First-principles data

| Compound | Symmetry | Case | Theory | Remark | Relaxation volume of the defect with charge +2, electron chemical potential at the VBM [Å³] | Defect relaxation volume in charge state +2 at E$_F$ = E$_{CBM}$ [Å³] |
|---|---|---|---|---|---|---|
| rutile GeO2 | P42/mnm | interstitial Pt, in the lowest form on its migration path | GGA-PBEsol | not checked against measurements | 24.2 | 40.7 |